Computed values

At the MACE-MPA-0+D3(BJ) (machine-learned potential) level, scheelite SrWO4 (I41/a) shows a V/N of 15.0 Å3/atom.

At the HISS level, Ge13C (I-4m2) (-1% biaxial strain in the (001) plane) shows a V/N of 20.4 Å3/atom.

According to rVV10, In4TeSe2S (Cm) (-1.5% biaxial strain in the (100) plane) has a V/N of 30.9 Å3/atom.

At the r²SCAN level, tetragonal Li7O2I3 (I4/mmm) shows a V/N of 16.7 Å3/atom.